First-principles data

Calculations on a neutral Te-site vacancy (site 8 of 8) in BiSb₅SeTe₈ (P1, #1) (30-atom cell, from the pure elements) with LDA (remark: doubtful: it includes the strain energy of another functional's geometry) yield a formation enthalpy of 1.97 eV.
With rVV10, we obtain for I substituting for S (site 1 of 6) in WVS3Se (P3m1) (1 in 18) a substitution energy of 1.58 eV.
Calculations on Ag replacing vanadium (12-fold site) in S₄V₅ (I4/m, #87) (1 in 15) with SG4 yield a near-Fermi-level density of states (DOS, window half-width ≈ 0.4 eV) of 0.701 states/eV per atom.
With LDA, we obtain for the (100) surface of KLi₂SbSe₄ (I4̄2m, #121) (3.5 Å film) a theoretical direct gap Eg,dir of 1.807 eV.
Calculations on a film, in (100) orientation, of P₄Pd₂Sr (about 10 Å thick (on the ordered crystal's own axes), with As for the outermost P) with PBEsol (remark: doubtful) yield a vacuum work function of 4.33 eV.
With r2SCAN+D3(BJ)-ATM, we obtain for LaSeSrTe (R3m, #160) a near-Fermi-level density of states (DOS, window half-width ≈ 0.4 eV) of 0.464 states/eV per atom.
Calculations on the (100) surface of BCaIr (C2/m, #12) (10.5 Å film) with r2SCAN+SOC yield a near-Fermi-level density of states (DOS, window half-width ≈ 0.2 eV) of 0.335 states/eV per atom.
With PBEsol, we obtain for beta-OsP4 (P-1) an enthalpy of formation of -0.46 eV/atom.
With HSE06, we obtain for Bi replacing Cd in stannite CdCu₂SiTe₄ (I4̄2m, #121) (1 in 4) (remark: doubtful) a net μ_spin per cell of 0.000 Bohr magnetons and a highest spin moment of any atom of 0.000 Bohr magnetons.
With PBEsol, we obtain for CoPt (P2₁/m, #11) a length of lattice vector a of 2.657 Å, a b lattice parameter of 4.016 Å, a cell parameter along the c axis of 5.031 Å, a crystal density of 16.29 g/cm^3, an avg. NN distance rNN of 2.474 Å and a mean nearest-neighbour (NN) distance of platinum for a coordination number of 13 of 2.700 Å. Experimentally, CoPt (P4/mmm) has a density of 15.5 g/cm³ (equiatomic permanent-magnet alloy).
Calculations on Zn substituting for Al in K2H2AlOF5 (Cmcm) (1 in 4) with r2SCAN yield a theoretical max. energy gap near EF of 6.757 eV and a theoretical HOMO-LUMO gap of 0.194 eV.
Calculations on Re replacing Mn in MnPd₉Ti₂ (P4/mmm, #123) (1 in 4) with PBEsol yield a substitution energy of 1.28 eV.
Calculations on Pd replacing Rh in C15 PuRh₂ (1 in 16) with HSE06 (remark: doubtful: the cells may be in different spin or electronic states, so their differences needn't come from the stated change) yield a near-Fermi-level density of states (DOS, window half-width ≈ 0.4 eV) of 0.461 states/eV per atom, a spin polarization near the Fermi level of 23.94 %, a net μ_spin per cell of 40.07 Bohr magnetons and a highest spin moment of any atom of 4.879 Bohr magnetons.
With r2SCAN, we obtain for the (001) surface of NpSi (Cmcm, #63) (17.0 Å film) a near-Fermi-level density of states (DOS, window half-width ≈ 0.2 eV) of 1.765 states/eV per atom.
Calculations on the (100) surface of Al₂GaIn₂Sb₅ (I4̄m2, #119) (6.7 Å film) with PBEsol+D3 (remark: doubtful: the gap is so narrow that the bands may be crossed or inverted) yield a theoretical direct gap Eg,dir of 0.409 eV.
With HSE06, we obtain for the (112̄0) surface of F₆HgKLi (P312, #149) (8.1 Å film) (remark: doubtful: the cells may differ in a second way, such as a distortion that only some of them made, so their differences needn't come from the stated change) an E_vac − E_VBM of 8.84 eV.
With MACE-MPA-0 (machine-learned potential), we obtain for a neutral In-site vacancy in CuInSc (P6₃/mmc, #194) (36-atom cell, from the pure elements) a formation enthalpy of 2.13 eV.
Calculations on the (112̄0) surface of Ba₂CuLiP₂ (P6̄m2, #187) (10.7 Å film) with r2SCAN yield a specific surface energy of 0.75 J m-2.
With WC, we obtain for GaNbTa (Fmm2, #42) a theoretical E_gap of 0.00 eV.
Calculations on a neutral Ti-site vacancy in Al₂AuTi (P4/mmm, #123) (32-atom cell, from the pure elements) with SevenNet-l3i5 (machine-learned potential) yield a formation enthalpy of 1.37 eV.
With PBEsol, we obtain for Cr3C (Pnma) a V/N of 9.4 Å³ per atom.
Calculations on Mn substituting for V (site 1 of 3) in TiTa2V3C3 (P3m1) (1 in 12) with PET-OMat-S (machine-learned potential) yield a substitution energy of 0.55 eV.
Calculations on Mg2HgZnSe4 (I-42m) with PBEsol yield a min. optical phonon freq. at Γ (imag. as negative) of 39.96 1/cm.
Calculations on AgGa₂In₂Li₂NaS₈ (C2, #5) with PBEsol+D3(BJ) yield a CBM effective mass of 0.23 m_0.
Calculations on As₃In₆P₂Sb (Pmm2, #25) with CAM-B3LYP yield a theoretical E_gap of 2.34 eV.
With r2SCAN+SOC, we obtain for Sn replacing Al (site 4 of 4) in Al₉Cu₂Ir (P4/mmm, #123) (1 in 36) a near-Fermi-level density of states (DOS, window half-width ≈ 0.4 eV) of 0.323 states/eV per atom.
With HISS, we obtain for AgBi₃Te₄ (I4/mmm, #139) a V/N of 31.4 Å³ per atom.
Calculations on the neutral Pd self-interstitial in In₄Pd₃Pt (R3, #146) (32-atom cell, from the pure elements) with HSE06 (remark: doubtful: it includes the strain energy of another functional's geometry) yield a formation enthalpy of 1.96 eV.
With HISS, we obtain for the (0001) surface of NiGeO3 (R-3) (13.6 Å film) a theoretical E_gap of 5.44 eV.
Calculations on a neutral P-on-As antisite defect (next to 4 In) in AlAs₄In₇P₄ (Cmm2, #35) (32-atom cell, from the pure elements) with HSE06 (remark: doubtful: it includes the strain energy of another functional's geometry) yield a formation enthalpy of 0.03 eV.
With optB88-vdW, we obtain for AlInMg₆Sr (P4mm, #99) a V/N of 25.2 Å³ per atom.
Calculations on the (110) surface of ordered Ba₀.₂₅Sr₀.₇₅S (P4/mmm, #123) (15.2 Å film) with HISS yield an electron affinity (EA) of 1.60 eV.